Formula  Symmetry  Case  Theory  Remark  Result
SrPt3O6  Cmmm  -  r2SCAN  -  lattice thermal conductivity along the most conductive direction at 300 K (BTE, r2SCAN) 43.77 W/(m·K)
orthorhombic Dy4 Ga1 S2  Cmcm  -  r2SCAN  -  cell volume per atom 23.8 Å^3/atom
Cd5Te4Se  I-4  start: r²SCAN, carriers: electrons  G₀W₀@r2SCAN  -  m_e* (G0W0, lightest direction) 0.11 mₑ; G₀W₀ conduction-band effective mass in the heavy-mass direction 0.11 mₑ; assured DOS mass m_d* for electrons from G₀W₀ 0.10 mₑ; N_v*K* (electrons, G_0W_0) 0.9; assured electron complexity factor (G0W0) 0.9
tetragonal K1 O8 Ti4  I4/m  -  r2SCAN  -  density ρ 3.91 g cm⁻³; energy above the convex hull of competing phases 3 meV atom⁻¹; atomization energy per atom 6.45 eV per atom; D(E_F) 0.33 per eV per atom
Cu2Te3  C2/m  (113) surface  r2SCAN+rVV10  -  specific surface energy 0.37 J/m2
tetragonal Al2 S2 Te1  I41md  -  r2SCAN+rVV10  -  total magnetic moment per atom 0.00 μB/atom
AgCuHgSiS4  I-4  -  r2SCAN+rVV10  -  density ρ 5.38 g cm⁻³; energy above the convex hull of competing phases 7 meV atom⁻¹; atomization energy per atom 3.58 eV per atom
orthorhombic O1 Sn1  Pca21  -  HSE06 with spin-orbit coupling  -  offset of the lowest direct bandgap above the fundamental bandgap (HSE06 hybrid functional with spin–orbit interaction) 0.51 eV; HSE06 band gap reduction due to spin-orbit coupling 0.05 eV
Zr3AlO  Pm-3m  -  r2SCAN+rVV10  -  E_form -1.30 eV per atom
tetragonal Bi1 Fe1 O4  I41md  -  PBEsol+DMFT at 600 K with no U on the anions, paramagnetic, from the conductivity under 0.5 eV  as a metal, which may be false  DMFT plasma energy from the partial conductivity sum rule with a cutoff of 0.5 eV 1.69 eV
hexagonal Hf2 Sn1  P63/mmc  (11-20) facet  r2SCAN  -  vacuum work function 4.15 eV
tetragonal Cr1 Nb4 Si3  I4/mcm  -  PBEsol  -  density ρ 7.13 g cm⁻³; energy above the convex hull of competing phases 21 meV atom⁻¹; D(E_F) 0.66 per eV per atom